First-principles data

1. InGaZnO4 (amorphous, low density, 5.24 g/cm³), In atom (bonded to 6 O; to 5 O without the defect; 3.42 Å from the defect) at an O vacancy holding two H (charge 0; as two H on metals; the missing O was bonded to 2 In and 2 Zn; nearest metals In at 1.9 Å, In at 2.2 Å, Zn at 2.3 Å, Zn at 2.3 Å and Ga at 3.4 Å): r2SCAN meta-GGA (remark: such values missed their lab check, which had only other elements; a learned potential made the glass; the sign means little, as η is near 1) ¹¹⁵In NMR quadrupolar coupling parameter C_Q 226 MHz, quadrupolar asymmetry 0.91